crystal  case  method  remark  result
α-cristobalite SiO2(101) surface with 4.9 single silanol groups per nm²  N atom (in C7H14HfN3; bonded to 2 C and Hf; accepting an H bond from O) of the adsorbed product of the step O-Hf(C5H5)(NMe2)2* + N2H4 → O-Hf(C5H5)(NMe2)(NHNH2)* + HNMe2 (earlier: HfCp(NMe2)3 binds at O-H and loses NMe2 as HNMe2), coverage 0.61 per nm²  HSE06 ΔSCF on r²SCAN+rVV10 geometries  not checked against measurements; the product may have lower forms  core-level N 1s binding-energy shift (relative to N bonded to 2 C and Hf in gaseous HfCp(NMe2)3, a mean over 3 such atoms) 0.72 eV
hydroxylated monoclinic HfO2(001) surface (7.6 bridging OH/nm²)  N atom (in C4H13HfN2O; bonded to 2 C and Hf; one of 2 alike) of the adsorbed product of the step O-Hf(NMe2)3* + H2O → O-Hf(NMe2)2(OH)* + HNMe2 (earlier: Hf(NMe2)4 binds at O-H and loses NMe2 as HNMe2), coverage 0.95 per nm²  PBEsol ΔSCF on r²SCAN+rVV10 geometries  not checked against measurements; the product may have lower forms  core-level N 1s binding-energy shift (relative to N bonded to 2 C and Hf in gaseous Hf(NMe2)4) -0.52 eV